[PBEsol] Ag3PS4 (#31), Au substituting for P (AuP), 1/4 substitution: substitutional energy = 2.99 eV
[BLYP] La-Ni-Al compound LaNi2Al5 (#71), Zn substituting for Ni (ZnNi), 1/8 substitution (remark: doubtful: it includes the strain energy of another functional's geometry): substitutional energy = 1.53 eV